Calculated properties

compound  system  method  remark  contact hyperfine parameter for O-17 [MHz]  principal value of A(¹⁷O) with the smallest magnitude [MHz]  principal value of A(¹⁷O) with the second-largest magnitude [MHz]  ¹⁷O hyperfine coupling A_zz (largest-magnitude principal value) [MHz]
underdense amorphous InGaZnO4 of density 4.75 g/cm³  O atom (neighbours Ga at 1.85 Å (which has 4 O), Ga at 1.86 Å (4 O), Zn at 1.90 Å (3 O); 2.54 Å from the defect) at interstitial H (charge 0; as H on metal; nearest metals Zn at 1.7 Å, In at 2.6 Å, In at 2.8 Å, In at 3.0 Å and Ga at 3.2 Å)  HSE06 on r2SCAN geometries  a learned potential made the glass; the structure isn't a minimum in HSE06; this form is never the stable one in HSE06  -17.4  -1.0  -1.4  -49.8